CCSD(T)//ωB97X-D3(BJ) gives gaseous GaH(NMe2)2 (name: bis(dimethylamido)hydridogallium) (remark: not checked against measurements; the ion is at best metastable) an adiabatic electron affinity of -0.05 eV and an anion vertical detachment energy of 1.11 eV. PBE0-D3(BJ)//ωB97X-D3(BJ) predicts that gaseous Ge(dmae)2 (name: bis(2-dimethylaminoethoxo)germanium) (remark: not checked against measurements; the ion is at best metastable) has an adiabatic electron affinity (the anion is rearranged) of -0.51 eV and an anion vertical detachment energy (the anion is rearranged) of 0.78 eV. r2SCAN-D4//ωB97X-D3(BJ) gives gaseous MgCp2(OH2) (name: aquabis(cyclopentadienyl)magnesium) (remark: not checked against measurements; more diffuse functions might bind the anion more) an adiabatic electron affinity (the anion is rearranged) of 0.21 eV and an anion vertical detachment energy (the anion is rearranged) of 0.24 eV. B2GP-PLYP-D3(BJ)//ωB97X-D3(BJ) predicts that gaseous BH2(AsH3) (name: (arsine)dihydridoboron) (remark: not checked against measurements; the neutral has a lower form; this method's vertical and adiabatic electronic energies are in an impossible order, so at least one is poor) has an adiabatic electron affinity (the anion is rearranged) of 3.42 eV. ωB97M-V//ωB97X-D3(BJ) predicts that gaseous Cr(CO)4(NCMe) (name: (acetonitrile)tetracarbonylchromium) (remark: not checked against measurements; the ion may have a lower form) has an adiabatic electron affinity (the anion is rearranged) of 1.11 eV. ωB97M-V//ωB97X-D3(BJ) gives gaseous VCl3(NHMe) (name: trichloro(methylamido)vanadium) (remark: not checked against measurements; unsure, as CCSD(T) disagrees) an adiabatic electron affinity of 3.19 eV. PBE0-D3(BJ)//ωB97X-D3(BJ) gives gaseous MnEt(CO)4 (name: tetracarbonyl(ethyl)manganese) (remark: not checked against measurements) an adiabatic electron affinity (the anion is rearranged) of 1.59 eV and an anion vertical detachment energy (the anion is rearranged) of 2.48 eV. ωB97M-V//ωB97X-D3(BJ) gives gaseous Y(NMe2)(OH) (name: (dimethylamido)(hydroxo)yttrium) (remark: not checked against measurements) an adiabatic electron affinity of 0.77 eV. B2GP-PLYP-D3(BJ)//ωB97X-D3(BJ) predicts that gaseous GaMe3(thf) (name: trimethyl(tetrahydrofuran)gallium) (remark: not checked against measurements; the ion is at best metastable; a dipole-bound anion wouldn't show in this basis) has an adiabatic electron affinity (the anion is in loosely held pieces) of -0.61 eV. ωB97M-V//ωB97X-D3(BJ) gives gaseous Mn(CO)2(N2) (name: dicarbonyl(dinitrogen)manganese) (remark: not checked against measurements; a ground state's spin is unsure; spin-contaminated) an adiabatic electron affinity of 0.89 eV. r2SCAN-D4//ωB97X-D3(BJ) predicts that gaseous Mo(iPrCp) (name: (isopropylcyclopentadienyl)molybdenum) has an adiabatic electron affinity of 1.07 eV. r2SCAN-D4//ωB97X-D3(BJ) gives gaseous SbH(iPr)2 (name: hydridodiisopropylantimony) (remark: not checked against measurements; the ion is at best metastable) an adiabatic electron affinity of -0.48 eV and an anion vertical detachment energy of 0.46 eV.